Y$_2$K$_5$Si$_4$O$_{13}$F in P2$_1$/m, no. 11, Ba substitutional on K, site 2e at 0.3 0.25 0.49, in the growth that favours it most / r2SCAN with HSE06 band edges (remark: further charges may be stable) / defect formation energy with E$_F$ halfway between the VBM and CBM -0.67 eV
AuYOTe in Cmme, no. 67, 197Au Mössbauer spectrum / r²SCAN / quadrupolar splitting for Au -2.53 mm/s / electric field gradient V$_{zz}$ at Au -22.7 ×10²¹ V/m² / asymmetry parameter of the electric field gradient at Au 0.56
IrMo$_2$Ti$_3$ in Cmmm, no. 65 / r²SCAN / asymmetry parameter of the electric field gradient at Mo 0.20 / electric field gradient V$_{zz}$ at Ir 19.4 ×10²¹ V/m² / asymmetry parameter of the electric field gradient at Ir 0.20
hafnon (HfSiO$_4$), complex of an Al substitutional on Si and a La substitutional on Hf / HSE06 (remark: Al_Si–La_Hf can rearrange into a lower defect) / pair binding energy (positive means attraction) for neutral pair from neutral constituents 0.22 eV
AuKF$_6$ in R$\bar{3}$m, no. 166 / r²SCAN / Au quadrupolar coupling constant C$_Q$ (absolute value) 7.78 MHz / position of the highest-frequency peak in the gold NQR spectrum 3.89 MHz
Ba$_4$NaSb$_3$O$_{12}$ in Im$\bar{3}$m, no. 229, La substitutional on Ba, in the growth that favours it most / r2SCAN with HSE06 band edges (remark: further charges may be stable) / defect formation energy with E$_F$ halfway between the VBM and CBM -0.41 eV
Sc3Ir in Immm / r²SCAN / electric field gradient V$_{zz}$ at Ir -28.7 ×10²¹ V/m² / asymmetry parameter of the electric field gradient at Ir 0.02 / Ir quadrupolar coupling constant C$_Q$ (absolute value) 567 MHz / position of the highest-frequency peak in the iridium NQR spectrum 283 MHz
Pd$_9$Mn$_2$Te in P4/mmm, no. 123 / r2SCAN+SOC / magnetocrystalline anisotropy coefficient 0.71 MJ/m³ / magnetic anisotropy ΔE 0.41 meV per magnetic atom / magnetocrystalline anisotropy field μ₀H_A 2.7 T / magnetic hardness parameter √(K/(μ₀M_s²)) 1.46 / theoretical (BH)_max 83 kJ/m³
Tl$_2$CdCa$_8$ in C2/m, no. 12 / r²SCAN / asymmetry parameter of the electric field gradient at Cd 0.74 / asymmetry parameter of the electric field gradient at Tl 0.54
CoIrSi in Pnma / r²SCAN / electric field gradient V$_{zz}$ at Ir 8.28 ×10²¹ V/m² / asymmetry parameter of the electric field gradient at Ir 0.44
Rb3Np2PuS6 in C2/m / r2SCAN+rVV10 shifted to the HSE06 gap / zero-frequency electronic refractive index 2.45 / high-frequency dielectric constant ε$_∞$ 6.04 / n(589 nm) 2.23 / long-wavelength refractive-index anisotropy 0.500 / birefringence value (Δn) at λ = 589 nm 0.051 / direct optical absorption onset E$_{onset}$ at 1 μm⁻¹ 1.66 eV
hexagonal CaTa$_4$O$_{11}$(11$\bar{2}$0)/monoclinic V$_2$Se$_9$(110) / r2SCAN+rVV10 / work per unit area to separate the interface into two free surfaces 0.41 J m-2
NaMnAs in P4/nmm / r2SCAN+SOC / orbital moment per Mn atom (M ∥ c) 0.018 μB / m$_{orb}$(Mn) for M ∥ a 0.014 μB
OsY$_2$NaO$_6$ in P2$_1$/c, no. 14, 189Os Mössbauer spectrum / r²SCAN / quadrupole coupling eQV_zz at the Os site -3.90 mm/s / electric field gradient V$_{zz}$ at Os -5.48 ×10²¹ V/m² / asymmetry parameter of the electric field gradient at Os 0.92
CoSrGe in P4/nmm, no. 129 / r2SCAN+SOC / magnetocrystalline anisotropy coefficient 0.18 MJ/m³ / magnetic anisotropy ΔE 0.083 meV per magnetic atom
anti-ThCr2Si2-type BiDy$_2$O$_2$ / r²SCAN / VLT (10 nm film) 83 %